Task: estimate the PET-OMat-S (machine-learned potential) result for Ca₆Mg₂N (Fm3̄m, no. 225) (remark: without LO-TO splitting).
Answer: highest phonon wavenumber at q = 0 (without LO–TO splitting) 305 cm^-1

Task: estimate the LDA result for Sr₂AgAuBi₂ (P4̄m2, no. 115) (+2% uniaxial strain along [100]).
Answer: theoretical electronic band gap 0.00 eV